[r2SCAN meta-GGA] GaTa4Te4Se4 (F-43m, cubic): ρ = 8.17 g/cm³, E_hull (compound itself excluded from the hull) = -7 meV per atom, cohesive energy (E_coh) = 4.83 eV/atom, total DOS at the Fermi energy = 0.71 per eV per atom